Simulation summary

* Ni3Mn3V4O16 [R32, no. 155], ion: Cu, by: interstitial, directions: 1: a search for hops corrected in HSE06 (with a learned potential, which alone relaxed some or all structures) copper interstitial migration energy along the most favorable pathway (HSE06) 2.22 eV
* Ba3Rh2O9 [R-3c], ion: Cu, by: interstitial, directions: 1: a search for hops corrected in HSE06 (with a learned potential, which alone relaxed some or all structures) copper interstitial migration energy along the most favorable pathway (HSE06) 1.80 eV
* orthorhombic Gd2TiO5: HSE06 (on a learned potential's structures, which DFT didn't relax again where its forces were small, with any size correction from that potential's own relaxations, and in HSE06's lattice) copper interstitial migration energy along the most favorable pathway (HSE06) 0.17 eV
* pseudowollastonite-type SrSiO3, ion: Cu, by: interstitial, directions: 1: a search for hops corrected in HSE06 (with a learned potential, which alone relaxed some or all structures) copper interstitial migration energy along the most favorable pathway (HSE06) 0.96 eV